At the DD-r²SCAN level, the O-H pair (O_i–H_i) in diamond cubic Si [No. 227] (total spin moment of 0 μB in the +1 charge state and 1 μB in the 0 charge state) (remark: one charge is never the lowest (negative U)) shows a donor level (+/0) above E_v of 0.89 eV and a donor level (+/0) below E_c of 0.26 eV.
At the G₀W₀@r²SCAN + r²SCAN relaxation energies level, Ta on Zr's site in HfZrO4 [P-1] (an ordered alloy) (remark: spin-orbit coupling matters here, and is left out; less sure for a partly filled d or f shell; the host's gap may be too narrow; not converged with the cell's size; not checked against measurements) shows a donor level (+/0) above E_v of 4.73 eV.
At the r²SCAN with HSE06 band edges level, a C dopant on a F site in tetragonal MgF2 (remark: the host's gap may be too narrow) shows a double acceptor level (−/2−) above E_v of 9.15 eV and a double acceptor level (−/2−) below E_c of 0.31 eV.
According to r²SCAN+rVV10, single O vacancy in a freestanding SnO monolayer (remark: such values missed their lab check) has a double acceptor level (−/2−) above E_v of 3.20 eV, a double acceptor level (−/2−) below E_c of 0.22 eV and an absolute (-1/-2) transition level (vacuum level = 0) of -2.66 eV.